{"formula": "BaMgO2 (0 1 0) surface", "sg": "Pnma", "case": "6.9 Å film", "xc": "DFT-LDA", "remark": "doubtful: the cells may differ in a second way, such as a distortion that only some of them made, so their differences needn't come from the stated change", "E_vac − E_CBM [eV]": 1.89}
{"formula": "CoPdNi3", "sg": "R3m", "case": "(11-20) surface, 3.8 Å film", "xc": "MACE-MPA-0 (machine-learned potential)", "E_surf [J/m^2]": 2.03}